Computed values

Crystal, Space group, System, Functional, Remark, Result
HfSe3, P21/m, "-1.5% biaxial strain in the (001) plane, other dimensions held", HSE06+D3(BJ), -, elastic strain energy 5.428 meV atom⁻¹
S₃Se₂TeZr₃, "P3m1, trigonal", -, optB88-vdW, doubtful: it includes the strain energy of another functional's geometry, formation energy from the elements -1.57 eV atom⁻¹
Ag₂Cl₆NaSc, "R3, rhombohedral", -0.75% equibiaxial strain in (0001), HSE, -, computed Eg^dir 4.388 eV
Zn3CdO2S2, C2, "+3% biaxial strain in the (001) plane, other dimensions held", HSE, -, computed Eg^dir 1.922 eV; elastic strain energy 18.34 meV atom⁻¹; mean in-plane stress (negative in compression) 5.578 GPa
CdN₂Si, "I4̄2d, tetragonal", P = 2 GPa, SCAN+rVV10, -, computed VBM–CBM gap 2.23 eV
InTi₃, "Pm3̄m, cubic", -, LDA, doubtful, Fermi velocity averaged over the Fermi surface 1.946 10⁵ m/s
VPtS2Se2, P3m1, -, rVV10, without LO-TO splitting, top zone-centre optical mode 311 cm⁻¹
CrFeW₂, "Fm3̄m, cubic", -, GGA-PBEsol, -, K0 289 GPa
Mg₂NbO₆Sc, "C2/m, monoclinic", -, GGA-PBEsol, -, vt (polycrystal) 4.589 km/s; Debye temperature from elastic constants 683.2 K
Br₂ClIn₂Rb, "I4/mmm, tetragonal", -, r²SCAN, -, formation energy from the elements -1.27 eV atom⁻¹
As₂Se₅Sn, "P1, triclinic", -, optB88-vdW, doubtful: it includes the strain energy of another functional's geometry, formation energy from the elements -0.11 eV atom⁻¹
Nb₅Ni, "Cmmm, orthorhombic", -1% equibiaxial strain in (001), HSE, -, computed VBM–CBM gap 0.00 eV
γ-MoC, P-6m2, "+3% biaxial strain in the (10-10) plane, other dimensions held", LDA, -, "near-Fermi-level density of states (DOS, window half-width ≈ 0.2 eV) 0.224 states/eV per atom; Fermi velocity averaged over the Fermi surface 5.272 10⁵ m/s; elastic strain energy 52.53 meV atom⁻¹; mean in-plane stress (negative in compression) 26.12 GPa"
LiPSr, "P6̄m2, hexagonal", +2.4% equibiaxial strain in (112̄0), HSE, -, cell volume per atom 23.2 Å³ per atom
TiPtS2Se2, C2/m, -, GW (G0W0@HSE06), doubtful, computed Eg^dir 1.087 eV
AgMgNaSiTe₄, "I4̄, tetragonal", -, PET-OMat-S (machine-learned potential), -, cell volume per atom 33.7 Å³ per atom
CdO₂Zn, "P4/mmm, tetragonal", uniaxial strain ε = +3.6% along [001], HSE, doubtful, computed Eg^dir 2.547 eV
Pb₄SeSnTe₄, "C2/m, monoclinic", uniaxial strain ε = +2% along [001], MACE-MPA-0 (machine-learned potential), -, "elastic strain energy 1.481 meV atom⁻¹; σ (uniaxial, tension positive) 0.720 GPa"
CsI₄Li₂Rb, "Imm2, orthorhombic", -, AM05, doubtful: it includes the strain energy of another functional's geometry, ΔE_mix vs. Immm CsLiI₂ and Immm RbLiI₂ 1.725 meV atom⁻¹
Sn3Si2, Imm2, +0.5% uniaxial strain along [010], HSE12s, -, cell volume per atom 28.5 Å³ per atom
Mn2CoIn, F-43m, -1.5% biaxial strain in the (111) plane, PBEsol+SOC, not the ground state, "near-Fermi-level density of states (DOS, window half-width ≈ 0.2 eV) 0.695 states/eV per atom; max. atomic spin moment ms 3.406 μ_B; maximum absolute site-resolved orbital moment m_orb 0.063 μ_B"
NiPtTe₄, "C2/m, monoclinic", -, rVV10, without LO-TO splitting, top zone-centre optical mode 201 cm⁻¹
SrAuSF, P4/nmm, -, r²SCAN+SOC, -, mh* (harmonic average over directions) 0.865 m0
Al6P2AsSb3, P3m1, -, r²SCAN+D3(BJ), -, cell volume per atom 24.8 Å³ per atom